DFT results

compound	symmetry	method	closest interatomic contact involving gallium [Å]
LuGaO3	C2/m, monoclinic	r2SCAN	1.837
Sc3GaO	C2/c, monoclinic	r2SCAN	2.845